Simulation summary

rhombohedral Sb [R-3m], (11-20) surface, 19.5 Å film by PBE (remark: doubtful) → average DOS within approximately ±0.2 eV of the Fermi level 0.202 states/eV per atom